1. TiAl7 (C2/m), neutral Al vacancy defect (site 4 of 4), 32-atom cell: DFT (PBEsol) mean radial displacement of the defect's first coordination shell (positive outward) 0.000 angstrom, maximum displacement of a host atom from its unrelaxed position 0.071 angstrom
2. Rb4AuBr3 (Cmmm): HSE06 hybrid DFT theoretical width of the largest electronic gap close to EF 3.872 eV, theoretical E_LUMO − E_HOMO 3.872 eV
3. La2Pd3InSn4 (P-4m2), neutral Sn vacancy defect (site 3 of 3), 30-atom cell: r2SCAN meta-GGA mean radial displacement of the defect's first coordination shell (positive outward) -0.333 angstrom, maximum displacement of a host atom from its unrelaxed position 0.872 angstrom
4. NbMnPt14 (P4/mmm), neutral Pt vacancy defect (site 5 of 5), 32-atom cell: r2SCAN meta-GGA (remark: doubtful) net spin magnetic moment per cell 8.761 Bohr magnetons
5. TiNbMo5 (Fmm2), Cr on the Mo site (site 4 of 5), 20% Cr: HSE06 hybrid DFT average DOS within approximately ±0.4 eV of the Fermi level 0.630 states/eV per atom
6. (100)-oriented In3Ga2Sb5 surface (I-4m2), 6.7 Å film: r2SCAN+SOC (remark: doubtful: it includes the strain energy of another functional's geometry) surface formation energy 0.50 J/m2
7. FeAl2Cd4 (C2/m): mBEEF theoretical E_gap 0.00 eV
8. (110)-oriented TaTe2Br2 surface (C2/m), 11.1 Å film: HISS theoretical E_gap 0.00 eV
9. ScPd6Sn2 (P-62m), neutral Sc-on-Pd antisite (13-fold site), 27-atom cell, from the pure elements: DFT-LDA (remark: doubtful: it includes the strain energy of another functional's geometry) defect formation enthalpy ΔHf -0.75 eV
10. BaCdOPo (P63mc): r2SCAN+D4 directionally averaged hole effective mass (harmonic mean) 0.255 m_e
11. PdNb2S6 (C2/m), Te on the S site (site 2 of 3), 1 in 18: r2SCAN+D3(BJ) substitutional energy 1.11 eV
12. Hf3ZrC4 (Pm-3m), neutral C vacancy defect (next to 6 Hf), 64-atom cell: r2SCAN meta-GGA (remark: doubtful: the k-mesh, or the interpolation on it, may be too coarse) average DOS within approximately ±0.4 eV of the Fermi level 0.126 states/eV per atom